Computed values

r²SCAN gives the (001) surface of Ti4Nb2Mo (space group P-1) (18.1 Å film) a work function of 3.9 eV.
PBEsol+DMFT predicts that a neutral sulfur monovacancy (v_S) (next to 1 Mo and 2 Nb) in orthorhombic Nb₂MoVS₈ (space group Pmm2, #25) (24-atom supercell) has a highest long-lived on-site d-electron moment in the paramagnetic (PM) phase of 0.746 μ_B and a largest instantaneous d-shell moment m_inst of 1.895 μ_B.
PBEsol gives RuInO4 (space group P2/c) (remark: not the ground state; doubtful) a volume per atom of 12 Å³/atom.
HSE06 predicts that the (101̄0) face of hexagonal Sc₃GaO (space group P6₃/mmc, #194) (5.3 Å thick film) (remark: doubtful) has a density of states within about 0.2 eV of the Fermi energy of 0.374 states/eV per atom.
r2SCAN+D3(BJ) predicts that RhNbO4 (space group P2/c) has a formation energy of -2.1 eV atom⁻¹.
SOGGA gives orthorhombic BaLaNSe (space group Pca2₁, #29) (remark: doubtful: it includes the strain energy of another functional's geometry) a formation energy of -1.6 eV atom⁻¹.
r²SCAN predicts that the (112̄0) face of rhombohedral AgInSn (space group R3m, #160) (5.0 Å thick film) has a surface energy γ of 0.4 J m⁻².
PBEsol predicts that hexagonal La₃Rh₂NiSn₃ (space group P6̄2m, #189) has a lowest zone-center optical phonon frequency (negative if imaginary) of 84.42 cm-1.
r²SCAN gives a neutral Mo vacancy in MoFe4 (space group I4/m) (25-atom cell, Mo-rich) (remark: doubtful: it includes the strain energy of another functional's geometry) an E_form of 2.0 eV.
r2SCAN+rVV10 gives the (100) surface of BiTeS2O (space group P4/nmm) (11.8 Å film) a theoretical Eg of 0.0 eV.
HSE06 gives a neutral B interstitial in Y6PdIn2 (space group P-62m) (27-atom cell, from the pure elements) (remark: doubtful: it includes the strain energy of another functional's geometry) an E_form of 0.0 eV.
PBEsol predicts that a neutral Au-on-Pt antisite (next to 1 Au and 11 Pt) in Pt8Au (space group I4/mmm) (27-atom cell) has a density of states within about 0.4 eV of the Fermi energy of 1.417 states/eV per atom.
PBEsol gives the (112̄0) face of trigonal Mg₆Pd₂Zn (space group P3̄m1, #164) (9.2 Å thick film) a work function of 3.9 eV.
SCAN0 gives a neutral titanium monovacancy (V_Ti) in tetragonal Cs₂TiBr₅I (space group I4mm, #107) (36-atom supercell) a theoretical maximum bandgap in the neighbourhood of the Fermi energy of 2.933 eV and a theoretical highest occupied to lowest unoccupied eigenvalue gap of 2.933 eV.
HSE06 predicts that a (110) film of BeSnSb2 (about 11 Å thick (on the ordered crystal's own axes)) has a theoretical minimum direct band gap of 0.672 eV.
r2SCAN-L gives a neutral H interstitial in WMo3 (space group Pm-3n) (32-atom cell) a density of states within about 0.4 eV of the Fermi energy of 0.611 states/eV per atom.